| formula | space group | functional | result |
|---|---|---|---|
| rhombohedral IrFe6Si | R-3m | PBEsol | elastic stiffness coefficient c44 71.06 GPa; largest local spin magnetic moment μ_spin 2.471 μB; isotropic Poisson ratio (VRH) 0.337; polycrystalline longitudinal sound velocity 5.574 km/s; transverse sound velocity vt of the polycrystalline aggregate 2.764 km/s; Debye temperature derived from elastic moduli 410.1 K |
| trigonal Ir2PdSi2 | P-3m1 | PET-OMat-S (machine-learned potential) | elastic stiffness coefficient c44 43.01 GPa; isotropic Poisson ratio (VRH) 0.385; polycrystalline longitudinal sound velocity 4.696 km/s; transverse sound velocity vt of the polycrystalline aggregate 2.028 km/s; Debye temperature derived from elastic moduli 278.1 K |